Calculated properties

Q: What does r2SCAN give for CoRh₄Ga₃ (Pmmm, #47)?
A: The formation energy is -0.6 eV/atom.

Q: What does r2SCAN give for NiRh₅Zn₄ (P4/mmm, #123)?
A: The formation energy is -0.3 eV/atom.

Q: What does r2SCAN+U give for Ra3Fe2O6 (I4/mmm)?
A: The formation energy is -2.3 eV/atom.

Task: estimate the r2SCAN result for CaAl₅ (P6/mmm, #191).
Answer: formation energy -0.1 eV/atom

Task: estimate the r2SCAN+U result for TlLa2FeO6 (P21/c).
Answer: formation energy -2.6 eV/atom

Q: What does r2SCAN give for Zr₃Ti₃CoSe₂ (P6̄2m, #189)?
A: The formation energy is -0.8 eV/atom.

Task: estimate the r2SCAN result for TlHgAlF6 (Imma).
Answer: formation energy -2.7 eV/atom

Q: What does r2SCAN give for Sr2NiRh4Sb3 (P-4m2)?
A: The formation energy is -0.6 eV/atom.

Task: estimate the r2SCAN result for Y₄InCBi (Cmcm, #63).
Answer: formation energy -0.8 eV/atom

Task: estimate the r2SCAN+U result for MgMn2Fe2(PO4)4 (Pm).
Answer: formation energy -2.3 eV/atom

Q: What does r2SCAN+rVV10 give for C₇H₆CuIN₄ (C2, #5)?
A: The formation energy is 0.0 eV/atom.

Q: What does r2SCAN give for WNi₉Sn₂ (P4/mmm, #123)?
A: The formation energy is -0.1 eV/atom.

Task: estimate the r2SCAN result for Ag₆InSn (P6̄m2, #187).
Answer: formation energy 0.0 eV/atom

Task: estimate the r2SCAN result for AgSe (C2/m, #12).
Answer: formation energy -0.1 eV/atom

Q: What does r2SCAN+U give for KZn2UCl8 (R-3)?
A: The formation energy is -1.8 eV/atom.

Task: estimate the r2SCAN result for Ba₂ScTiS₆ (R3̄m, #166).
Answer: formation energy -1.9 eV/atom

Task: estimate the r2SCAN result for SrIn₃ (Cmcm, #63).
Answer: formation energy -0.4 eV/atom

Q: What does r2SCAN+rVV10 give for Y8Ge3Se3S (R-3m)?
A: The formation energy is -1.6 eV/atom.

Task: estimate the r2SCAN+rVV10 result for C₁₀H₁₂N₂O₆S₂ (P2₁/c, #14).
Answer: formation energy -0.4 eV/atom

Q: What does r2SCAN+rVV10 give for C₂₀H₂₆N₄O₆ (P1̄, #2)?
A: The formation energy is -0.3 eV/atom.

Task: estimate the r2SCAN result for Nb2Fe3Ga (P63/mmc).
Answer: formation energy -0.2 eV/atom

Task: estimate the r2SCAN result for SrPd₂SnAs (P4/nmm, #129).
Answer: formation energy -0.8 eV/atom

Q: What does r2SCAN+rVV10 give for NbAt₂Cl₂ (Immm, #71)?
A: The formation energy is -1.0 eV/atom.

Q: What does r2SCAN give for Co2NiPtN (P4/mmm)?
A: The formation energy is 0.0 eV/atom.